Computed values

Calculations on the (110) surface of tetragonal Pt3VZn2 in No. 123 (film thickness 7.8 Å) with r2SCAN meta-GGA yield a mean NN distance of 2.605 Å, a distance between the top and bottom atomic planes of the slab of 6.297 Å and a closest atom–atom distance of 2.533 Å.

With r2SCAN meta-GGA, we obtain for the (111) surface of cubic Pt3Yb in No. 221 (film thickness 7.0 Å) (remark: doubtful) a mean NN distance of 2.827 Å and a closest atom–atom distance of 2.807 Å.

With r2SCAN meta-GGA, we obtain for the (10-10) surface of NaLuO2 in R-3m (5.7 Å film) a mean NN distance of 2.082 Å, a distance between the top and bottom atomic planes of the slab of 10.35 Å and a closest atom–atom distance of 1.946 Å.

With r2SCAN+D3(BJ), we obtain for an ultrathin sheet of monoclinic NiPdTaTe3 in No. 11 (1 layer thick) a mean NN distance of 2.574 Å, a vertical distance between the top and bottom atoms of 3.977 Å, a lattice parameter along the a axis of 3.711 Å and a length of lattice vector b of 10.99 Å.

Calculations on the (110) surface of Pd3Se in Cmcm (9.1 Å film) with r2SCAN meta-GGA yield a mean NN distance of 2.386 Å, a distance between the top and bottom atomic planes of the slab of 8.288 Å and a closest atom–atom distance of 2.362 Å.

Calculations on the (10-10) surface of ZrPd4Al3 in R-3m (6.3 Å film) with DFT (PBEsol) yield a mean NN distance of 2.552 Å, a distance between the top and bottom atomic planes of the slab of 5.033 Å and a closest atom–atom distance of 2.434 Å.

Calculations on the (010) surface of NbCo in Pnma (4.0 Å film) with r2SCAN meta-GGA yield a mean NN distance of 2.341 Å, a distance between the top and bottom atomic planes of the slab of 1.836 Å and a closest atom–atom distance of 2.341 Å.

With r2SCAN meta-GGA, we obtain for the (010) surface of monoclinic As2B4PSb in No. 8 (film thickness 6.8 Å) a mean NN distance of 2.002 Å, a distance between the top and bottom atomic planes of the slab of 5.826 Å and a closest atom–atom distance of 1.899 Å.

Calculations on the (11-20) surface of trigonal Cd2MgSTe2 in No. 156 (film thickness 4.4 Å) with HSE06 hybrid DFT yield a mean NN distance of 2.599 Å, a distance between the top and bottom atomic planes of the slab of 2.987 Å and a closest atom–atom distance of 2.463 Å.

Calculations on the (100) surface of tetragonal magnesium telluride in No. 136 (film thickness 15.5 Å) with HSE06 hybrid DFT yield a mean NN distance of 2.733 Å, a distance between the top and bottom atomic planes of the slab of 11.99 Å and a closest atom–atom distance of 2.670 Å.

Calculations on the (11-20) surface of rhombohedral CoNi3 in No. 166 (film thickness 6.1 Å) with DFT (PBEsol) yield a mean NN distance of 2.357 Å, a distance between the top and bottom atomic planes of the slab of 4.710 Å and a closest atom–atom distance of 2.327 Å.

Calculations on the (100) surface of orthorhombic Cu2SnTe3 in No. 44 (film thickness 6.5 Å) with r2SCAN meta-GGA yield a mean NN distance of 2.565 Å, a distance between the top and bottom atomic planes of the slab of 4.634 Å and a closest atom–atom distance of 2.501 Å.